DFT results

1. InGa2PAs2 (Cm, #8): DFT-HSE06 calculated band gap E_g 1.23 eV
2. Na3InCl6 (R-3, #148): DFT-HSE06 calculated band gap E_g 5.10 eV
3. HgGa4P4Te (R3m): DFT-r2SCAN (remark: doubtful: the gap is so narrow that the bands may be crossed or inverted) calculated band gap E_g 0.02 eV
4. In2AlPAs2 (P3m1, #156): mBEEF calculated band gap E_g 1.01 eV